Simulation summary

Crystal	Space group	System	Method	Cell volume per atom [Å³/atom]
Hf₂TiPd₂Ni₂Sb₄	Pm	at 16 GPa	PET-OMat-S (machine-learned potential)	17.3
RbBaCl₃	P4/mbm	-	r²SCAN	38.8
ZrTaNi₂Au₂Al₂	P3m1	-	r²SCAN	16.0
Ga₂Al₃BAs₆	Cm	-1.2% biaxial strain in the (010) plane	GFN1-xTB (tight binding)	20.6